Simulation summary

We ran HSE06 on r²SCAN geometries on an O atom (neighbours Ga at 1.86 Å (which has 4 O), In at 2.12 Å (5 O), In at 2.13 Å (3 O); 2.79 Å from the defect) at an O vacancy holding one H (charge 0; as H on metal; the missing O was bonded to 2 In, 1 Ga and 1 Zn; nearest metals Ga at 1.8 Å, Zn at 1.8 Å, In at 2.3 Å, In at 3.5 Å and In at 3.6 Å) in a-InGaZnO4 (cooling rate 270 K/ps) (remark: not checked against measurements; a learned potential made the glass; this form is never the stable one in HSE06) and found that its isotropic ¹⁷O hyperfine constant a_iso is -36.9 MHz, its principal ¹⁷O hyperfine coupling constant of smallest magnitude is -26.5 MHz, its intermediate-magnitude ¹⁷O A-tensor principal component is -27.0 MHz and its ¹⁷O hyperfine tensor eigenvalue of greatest magnitude is -57.3 MHz.
We ran DD-r²SCAN on Hg substituting for Hf (Hg_Hf) in baddeleyite-type HfO2 (net magnetization 0 μB (q = 0), 1 μB (q = -1)) and found that its (0/-1) acceptor level above the valence band is 1.67 eV and its (0/-1) acceptor level below the conduction band is 4.91 eV.
When the reaction H2O → OH* + H* (dissociative adsorption) on bare α-quartz SiO2(0001), closed by siloxane bridges (1.44 nm² cell) is calculated with r²SCAN+rVV10 (remark: one edge is a state of the slab's back; the saddle covers only part of the step), the calculated band gap of the thin slab at the transition state (surface states included) is 5.93 eV.